HSE06 on r2SCAN geometries run on low-density amorphous InGaZnO4 (4.75 g/cm³), O atom (bonded to 1 In, 1 Ga and 1 Zn; 2.49 Å from the defect) at interstitial H (charge -1; as H on metal; nearest metals Ga at 1.7 Å, In at 2.0 Å, In at 2.4 Å, In at 3.2 Å and Ga at 3.4 Å) (remark: such values missed their lab check; a learned potential made the glass; usually not the lowest form at this charge) finished: C_Q(¹⁷O) = 5.60 MHz
harmonic transition-state theory on RPBE//rev-vdW-DF2 run on decomposition of adsorbed AlH to Al and H adatoms over aluminum-terminated Al3Ti(110) finished: log₁₀ of the forward rate constant kf (s⁻¹) at 200 °C = 6.5, log₁₀ of the forward rate constant kf (s⁻¹) at 300 °C = 7.6, log₁₀ of the forward rate constant kf (s⁻¹) at 400 °C = 8.4, log10 kb (s⁻¹ per site, unit coverages) at 300 °C = 8.9
r2SCAN-D4//rev-vdW-DF2 run on gaseous Hf2Cl8 in the saturated vapor over solid HfCl4, chain structure, space group P2/c, 2 formula units per primitive cell (remark: the same calculation in rev-vdW-DF2 missed its lab check on differences between like compounds; melting and decomposition are ignored) finished: mole fraction in the saturated vapor at a total pressure of 1 Torr = 9.5e-06
rev-vdW-DF2 run on amorphous SiO2 with 4.1 OH per nm², band of the umbrella of CH3 bonded to C (mixed with the wag of CH2 bonded to C and N; 3 modes per cell) at the reacting site after the step O-H* + Hf(NEtMe)4 → O-Hf(NEtMe)3* + HNEtMe, 1.5 nm² cell (remark: not checked against measurements; one small patch, and a learned potential made the glass; the product may have lower forms) finished: IIR per cell (E ⊥ surface) = 6.0 km/mol
r²SCAN run on the Σ9 (114)[1-10] symmetric tilt grain boundary in fcc Cu (remark: a lower structure may exist) finished: smallest distance between two Cu atoms = 2.41 Å
harmonic transition-state theory on optB88-vdW//rev-vdW-DF2 run on reaction Al(acac)(CH3)2* → Al(CH3)2* + acac* on Mo(321), acac: acetylacetonate (remark: the same calculation in rev-vdW-DF2 missed its lab check on barriers; the barrier may be far too high, as the path may not begin at the reactant's lowest pose) finished: log₁₀ of the forward rate constant kf (s⁻¹) at 200 °C = 4.2, log₁₀ of the forward rate constant kf (s⁻¹) at 300 °C = 5.9, log₁₀ of the forward rate constant kf (s⁻¹) at 400 °C = 7.0, log10 kb (s⁻¹ per site, unit coverages) at 300 °C = 5.3, log10 of the reaction probability per gas-surface collision at 300 °C = 0.0
r2SCAN-D4//ωB97X-D3(BJ) run on the gas-phase dissociative electron attachment e⁻ + RuH2 → RuH + H⁻ (remark: not checked against measurements) finished: 0 K thermochemical threshold energy = 1.97 eV
r²SCAN run on Si (Fd-3m, cubic), interstitial Fe at the perfect 60° dislocation, Burgers vector 1/2⟨110⟩, line along ⟨110⟩, glide plane (111), core structure: glide set, with a 5/7 ring and its core atoms paired along the line, one defect per 15.4 Å of line (remark: not checked against measurements; an electronic state is unsure) finished: (+1/0) transition level above the bulk valence band maximum for the defect in bulk material = 0.15 eV
optB88-vdW//rev-vdW-DF2 run on SiH2CH3* → CH3* + SiH2* on Si-terminated Mo3Si(110) (remark: not checked against measurements) finished: surface reaction energy ΔE, each adsorbate in its own cell = 0.18 eV
RPBE ΔSCF on r2SCAN+rVV10 geometries run on bare Pnma-NiSi(010) (shortest cell edge along b), O atom (bonded to 2 Si of the surface) of reacted RuO4 (split into O3Ru (on Ni and Si) and O (on Si)), adsorption density 0.89 nm⁻² (remark: its lab check passed, but had no case like this; the thin slab distorts; the surface is metastable, as it has a lower form; other products may be lower) finished: O 1s BE (vs. EF, one-point calibration to experiment) = 530.54 eV
PBE0-D3(BJ)/SMD//B3LYP-D4 with no outer waters run on aqueous-phase ligand exchange between [MoO2(C2H3O2)(OH)(H2O)2] and C2H4O2 yielding [MoO2(C2H3O2)(C2H4O2)(OH)(H2O)] + H2O, ligand, in any protonation state: acetate (remark: not checked against measurements, and ωB97M-V/SMD's mean absolute error on binding constants is 8.1 log units) finished: log K at 25 °C = -1.7
r2SCAN+rVV10 run on slab model of the orthorhombic Pca21 ZrO2 (101) surface (free-standing, 8 cation layers), c as the polar axis, biaxial strain of +3%, no adsorbates (remark: this method missed its lab check; it may have no barrier to the lower form; only metastable) finished: expansion (+) or contraction (−) of the 1–2 cation layer spacing relative to bulk (numbering starts at the face the polarization points toward) = -29.2 %, expansion (+) or contraction (−) of the 2–3 cation layer spacing relative to bulk (numbering starts at the face the polarization points toward) = 16.4 %, expansion (+) or contraction (−) of the 3–4 cation layer spacing relative to bulk (numbering starts at the face the polarization points toward) = -8.9 %, expansion (+) or contraction (−) of the 4–5 cation layer spacing relative to bulk (numbering starts at the face the polarization points toward) = 3.9 %, expansion (+) or contraction (−) of the 5–6 cation layer spacing relative to bulk (numbering starts at the face the polarization points toward) = -4.0 %, expansion (+) or contraction (−) of the 6–7 cation layer spacing relative to bulk (numbering starts at the face the polarization points toward) = 0.9 %